{"compound": "tetragonal zirconium silicate", "space_group": "I41/amd, No. 141", "system": "In replacing Zr, growth conditions chosen to minimise the dopant's formation energy, chemical potentials of -2.98 eV (In) and -9.17 eV (Zr) referenced to the elements", "method": "r2SCAN with HSE06 band edges", "remark": "not checked against measurements", "E_f(q = +1, EF = E_VBM) [eV]": 2.61, "E_f(q = -1, EF = E_VBM) [eV]": 3.40, "energy of defect formation with the Fermi level at the gap centre [eV]": 0.18}
{"compound": "indium phosphide", "system": "Al at an interstitial site, dopant-favourable growth limit, μ_Al − μ_Al(elemental) = -0.76 eV", "method": "r2SCAN+rVV10 with HSE06 band edges + a hydrogenic model with r2SCAN's band mass", "remark": "a lower state may be missing; not checked against measurements", "E_f(q = 0, EF = E_VBM) [eV]": 3.71}
{"compound": "beta-MoSi2", "space_group": "P6222", "system": "interstitial Al, in the growth that favours it most, with chemical potentials relative to the elements of -0.06 eV for Al", "method": "r2SCAN with HSE06 band edges + a hydrogenic model with r2SCAN's band mass", "remark": "an unsure finite-size correction; a lower state may be missing; not checked against measurements", "E_f(q = 0, EF = E_VBM) [eV]": 6.97}
{"compound": "zinc oxide", "system": "Al at an interstitial site, dopant-favourable growth limit, μ_Al − μ_Al(elemental) = -3.57 eV", "method": "r2SCAN with HSE06 band edges", "remark": "a lower state may be missing; an unsure finite-size correction; not checked against measurements", "E_f(q = +3, EF = E_VBM) [eV]": -2.86, "energy of defect formation with the Fermi level at the gap centre [eV]": 0.96}
{"compound": "cubic yttrium oxide", "system": "Sc replacing Y, 8a site, 6-fold coordinated by O, average neighbour distance 2.28 Å, at the chemical potentials giving the lowest formation energy, μ_Sc = -0.01 eV and μ_Y = 0 eV referenced to the elements", "method": "r2SCAN with HSE06 band edges", "remark": "not checked against measurements", "E_f(q = 0, EF = E_VBM) [eV]": 0.33, "E_f(q = -2, EF = E_VBM) [eV]": 11.79, "energy of defect formation with the Fermi level at the gap centre [eV]": 0.33}
{"compound": "B-tantalum pentoxide", "system": "Nb replacing Ta, growth conditions chosen to minimise the dopant's formation energy, chemical potentials of -1.08 eV (Nb) and -1.69 eV (Ta) referenced to the elements", "method": "r2SCAN with HSE06 band edges", "remark": "not checked against measurements", "E_f(q = 0, EF = E_VBM) [eV]": 0.11, "E_f(q = -1, EF = E_VBM) [eV]": 4.40, "energy of defect formation with the Fermi level at the gap centre [eV]": 0.11}
{"compound": "rutile magnesium fluoride", "space_group": "P42/mnm, No. 136", "system": "Li at an interstitial site, dopant-favourable growth limit, μ_Li − μ_Li(elemental) = -0.59 eV", "method": "r2SCAN with HSE06 band edges", "remark": "a lower state may be missing; not checked against measurements", "E_f(q = +1, EF = E_VBM) [eV]": -6.14, "energy of defect formation with the Fermi level at the gap centre [eV]": -1.40}
{"compound": "zinc-blende boron arsenide", "system": "O replacing As, growth conditions chosen to minimise the dopant's formation energy, chemical potentials of -4.07 eV (O) and 0 eV (As) referenced to the elements", "method": "r2SCAN with HSE06 band edges", "remark": "not checked against measurements", "E_f(q = +1, EF = E_VBM) [eV]": 4.52, "E_f(q = 0, EF = E_VBM) [eV]": 4.88, "E_f(q = -1, EF = E_VBM) [eV]": 6.00, "energy of defect formation with the Fermi level at the gap centre [eV]": 4.88}